DFT results

c-indium oxide, Mo-F pair (Mo_In–F_i), charge 0, spin 1, on the In site with 6 O at a mean 2.19 Å, about C1 symmetry, nucleus: In with 6 O at 2.13 to 2.22 Å, 3.35 Å from the atom with the most spin | DD-PBE0 on HSE06 geometries (remark: rough, as it's sensitive to the k-mesh; the isotropic part lacks core polarization) | Fermi contact hyperfine parameter a of ¹¹⁵In: 82.4 MHz | ¹¹⁵In dipolar hyperfine coupling T (A∥ = A_iso + 2T): 1.18 MHz